Computed values

With PET-OMat-S (machine-learned potential), we obtain for the (11-20) surface of PbSiGe2 (P3m1) (10.6 Å film) a surface energy σ of 0.5 J m-2.
Calculations on a (010) slab of zinc germanium nitride (P21/c, no. 14) (slab thickness = 9.6 Å) with RPBE (remark: doubtful: it includes the strain energy of another functional's geometry) yield a surface energy σ of 1.2 J m-2.
With PBE+D3, we obtain for a (100) slab of copper gallium sulfide (Pmn21, no. 31) (slab thickness = 5.7 Å) (remark: doubtful: it includes the strain energy of another functional's geometry) a surface energy σ of 0.6 J m-2.
Calculations on a (001) slab of ε-FeSi-type nickel monosilicide (slab thickness = 6.7 Å) with PBEsol yield a surface energy σ of 1.1 J m-2.
Calculations on a (100) slab of CsO3Cl (Pmn21, no. 31) (slab thickness = 9.8 Å) with PW91 (remark: doubtful: it includes the strain energy of another functional's geometry) yield a surface energy σ of 0.2 J m-2.
Calculations on a (101) slab of manganese distannide (I4/mcm, no. 140) (slab thickness = 10.3 Å) with PBEsol yield a surface energy σ of 1.0 J m-2.
Calculations on a (110) slab of β-yttrium disilicate (slab thickness = 10.8 Å) with PBE yield a surface energy σ of 0.9 J m-2.
Calculations on a (11-20) slab of Ga2NP (P3m1, no. 156) (slab thickness = 5.3 Å) with r2SCAN (remark: doubtful: it includes the strain energy of another functional's geometry) yield a surface energy σ of 0.7 J m-2.
Calculations on the (110) surface of ScInN2 (P4/mmm) (9.1 Å film) with PBEsol yield a surface energy σ of 1.0 J m-2.
Calculations on a (10-10) slab of MgNi2O3 (P-3m1, no. 164) (slab thickness = 5.1 Å) with PW91 (remark: doubtful: it includes the strain energy of another functional's geometry) yield a surface energy σ of 2.3 J m-2.
With r2SCAN, we obtain for a (100) slab of In2GaAs3 (I-4m2, no. 119) (slab thickness = 6.3 Å) (remark: doubtful: it includes the strain energy of another functional's geometry) a surface energy σ of 0.6 J m-2.
With CHGNet 0.3.0 (machine-learned potential), we obtain for the (010) surface of alpha-PbF2 (Pnma) (7.7 Å film) a surface energy σ of 0.2 J m-2.
With PBE, we obtain for a (0001) slab of beta-tin nitride (slab thickness = 3.5 Å) a surface energy σ of 0.8 J m-2.
Calculations on a (10-11) slab of Pt2Cu3 (R-3m, no. 166) (slab thickness = 4.6 Å) with EAM (force field) yield a surface energy σ of 2.2 J m-2.
With PBEsol, we obtain for a (11-20) slab of Li5Mg (P-6m2, no. 187) (slab thickness = 6.1 Å) a surface energy σ of 0.6 J m-2.
Calculations on the (100) surface of C54 TiSi2 (Fddd) (6.0 Å film) with LDA yield a surface energy σ of 2.5 J m-2.
With PBE+D3(BJ), we obtain for a (010) slab of LiAuAsCl (Pmmn, no. 59) (slab thickness = 14.3 Å) (remark: doubtful: it includes the strain energy of another functional's geometry) a surface energy σ of 0.6 J m-2.
Calculations on a (100) slab of ZrFePdSi2 (I-4m2, no. 119) (slab thickness = 3.9 Å) with PBE (remark: doubtful) yield a surface energy σ of 1.9 J m-2.
Calculations on the (110) surface of LiH (Fm-3m) (14.1 Å film) with PBEsol yield a surface energy σ of 0.8 J m-2.
Calculations on a (010) slab of tin dioxide (Pbca, no. 61) (slab thickness = 9.7 Å) with PBE+D3 (remark: doubtful: it includes the strain energy of another functional's geometry) yield a surface energy σ of 1.5 J m-2.
Calculations on the (010) surface of BaSrCuO3 (Imm2) (8.1 Å film) with PBE yield a surface energy σ of 0.9 J m-2.
With PBE+D3(BJ), we obtain for a (11-20) slab of Al2GaP2As (P3m1, no. 156) (slab thickness = 5.9 Å) (remark: doubtful: it includes the strain energy of another functional's geometry) a surface energy σ of 1.1 J m-2.
Calculations on a (11-20) slab of RuNi (R-3m, no. 166) (slab thickness = 6.5 Å) with PBEsol yield a surface energy σ of 2.9 J m-2.
Calculations on the (001) surface of iridarsenite (IrAs2) (P21/c) (5.7 Å film) with PBE (remark: doubtful: it includes the strain energy of another functional's geometry) yield a surface energy σ of 1.1 J m-2.